Computed values

Calculations on the Ca3PdZn8 (100) surface (space group C2/m, no. 12) (8.7-Å-thick slab) with EV93 yield a calculated energy gap of 0.00 eV. With r²SCAN, we obtain for Bi substituting for Sn in ClF6Na3Sn2 (space group R-3c, no. 167) (1 of 4 replaced) (remark: doubtful: the k-mesh, or the interpolation on it, may be too coarse) a net μ_spin per cell of 0.500 μB and a highest spin magnetic moment among all atomic sites of 0.057 μB. With HSE, we obtain for Pb substituting for Ag in Ag2Pd5 (space group C2/c, no. 15) (12.5% Pb substitution) a density of electronic states g(E) within roughly 0.4 eV on either side of the Fermi level of 0.786 states/eV per atom. With HISS, we obtain for Ge substituting for Sn (site 2 of 3) in La2Pt3AgSn4 (space group P-4m2) (1 in 16) a density of electronic states g(E) within roughly 0.4 eV on either side of the Fermi level of 0.330 states/eV per atom.